First-principles data

Si2ON2 (Cmc21), P on O's site by HSE06 hybrid DFT -> shortest P–Si bond length, q = 0 2.16 Å, off-center distance of the P dopant, charge state 0 0.95 Å, shortest P–Si bond length, q = -1 2.10 Å, off-center distance of the P dopant, charge state -1 0.93 Å